First-principles data

DFT-r2SCAN run on MgRuIr₂Ga₄ intermetallic (No. 166) finished: electron occupation of the 4p subshell per gallium atom = 2.3, Ga 4p-band center vs. E_F (occupied states) = -4.44 eV
DFT-r2SCAN run on beta-K2SO4-type Cs₂SeO₄ (No. 62) finished: electron occupation of the 5p subshell per cesium atom = 5.9, band center ε_5p − E_VBM of occupied Cs states = -5.91 eV, electron occupation of the 4p subshell per selenium atom = 1.4, band center ε_4p − E_VBM of occupied Se states = -4.57 eV, electron occupation of the 2p subshell per oxygen atom = 5.0, band center ε_2p − E_VBM of occupied O states = -1.55 eV
r2SCAN+rVV10 run on C8H8Ag2CoN6O11 (P-1) finished: electron occupation of the 4d subshell per silver atom = 9.8, band center ε_4d − E_VBM of occupied Ag states = -1.96 eV, electron occupation of the 3d subshell per cobalt atom = 7.2, band center ε_3d − E_VBM of occupied Co states = -1.74 eV, electron occupation of the 2p subshell per carbon atom = 2.0, band center ε_2p − E_VBM of occupied C states = -6.55 eV
r2SCAN+rVV10 run on C₁₃H₉AuCl₃N (No. 2) finished: electron occupation of the 2p subshell per nitrogen atom = 3.5, band center ε_2p − E_VBM of occupied N states = -5.69 eV, electron occupation of the 1s subshell per hydrogen atom = 0.7, band center ε_1s − E_VBM of occupied H states = -5.74 eV, electron occupation of the 5d subshell per gold atom = 9.0, band center ε_5d − E_VBM of occupied Au states = -4.33 eV
DFT-r2SCAN run on Y₄PtZn intermetallic (No. 216) finished: electron occupation of the 4d subshell per yttrium atom = 2.1, Y 4d-band center vs. E_F (occupied states) = -1.53 eV, electron occupation of the 5d subshell per platinum atom = 8.9, Pt 5d-band center vs. E_F (occupied states) = -3.84 eV, electron occupation of the 3d subshell per zinc atom = 10, Zn 3d-band center vs. E_F (occupied states) = -6.90 eV
DFT-r2SCAN run on tantalum nickel antimonide (TaNi₉Sb₂) (No. 123) finished: electron occupation of the 5d subshell per tantalum atom = 4.1, Ta 5d-band center vs. E_F (occupied states) = -3.82 eV, electron occupation of the 3d subshell per nickel atom = 8.9, Ni 3d-band center vs. E_F (occupied states) = -2.26 eV, electron occupation of the 5s subshell per antimony atom = 1.6, Sb 5s-band center vs. E_F (occupied states) = -11.12 eV
DFT-r2SCAN run on YCdIO₆ (No. 163) finished: electron occupation of the 4d subshell per yttrium atom = 1.1, band center ε_4d − E_VBM of occupied Y states = -2.76 eV, electron occupation of the 4d subshell per cadmium atom = 9.9, band center ε_4d − E_VBM of occupied Cd states = -6.22 eV, electron occupation of the 5p subshell per iodine atom = 1.4, band center ε_5p − E_VBM of occupied I states = -5.94 eV
r2SCAN+rVV10 run on barium silver antimonide (BaAgSb) (No. 194) finished: electron occupation of the 5p subshell per antimony atom = 4.6, band center ε_5p − E_VBM of occupied Sb states = -2.31 eV
DFT-r2SCAN run on AcBi₂O₄At (No. 123) finished: electron occupation of the 6s subshell per bismuth atom = 1.7, band center ε_6s − E_VBM of occupied Bi states = -9.20 eV, electron occupation of the 6p subshell per bismuth atom = 1.5, band center ε_6p − E_VBM of occupied Bi states = -3.88 eV, electron occupation of the 6d subshell per actinium atom = 1.0, band center ε_6d − E_VBM of occupied Ac states = -3.32 eV
DFT-r2SCAN run on SrAgSF (No. 129) finished: electron occupation of the 4d subshell per silver atom = 9.8, band center ε_4d − E_VBM of occupied Ag states = -3.45 eV, electron occupation of the 3p subshell per sulfur atom = 5.2, band center ε_3p − E_VBM of occupied S states = -2.18 eV, electron occupation of the 2p subshell per fluorine atom = 5.8, band center ε_2p − E_VBM of occupied F states = -4.93 eV
DFT-r2SCAN run on ABW-type RbAlSiO₄ finished: electron occupation of the 2p subshell per oxygen atom = 5.2, band center ε_2p − E_VBM of occupied O states = -2.26 eV
r2SCAN+rVV10 run on ordered K₀.₆₂₅Na₀.₃₇₅Br (No. 166) finished: electron occupation of the 3p subshell per potassium atom = 6.0, band center ε_3p − E_VBM of occupied K states = -11.46 eV, electron occupation of the 4p subshell per bromine atom = 5.8, band center ε_4p − E_VBM of occupied Br states = -0.63 eV